Simulation summary

compound & symmetry & system & method & remark & result \\
\hline
MgLi$_{2}$GeSe$_{3}$S & P1, #1 & - & PET-OMAD-S (machine-learned potential) & - & E$_{form}$ -0.93 eV/atom \\
Ga$_{3}$In$_{3}$P$_{4}$As$_{2}$ & P3m1, #156 & - & DFT (PBEsol) & without LO-TO splitting & ω$_{max}$(Γ) 366 cm-1 \\
In5P2As2Sb & Imm2 & - & PET-OMAD-S (machine-learned potential) & - & E$_{form}$ -0.16 eV/atom \\
wurtzite CdS & P63mc & +1% uniaxial strain along [0001] & DFT-LDA & - & energy relative to the unstrained structure 0.541 meV/atom; σ$_{uniaxial}$ (tensile > 0) 0.718 GPa \\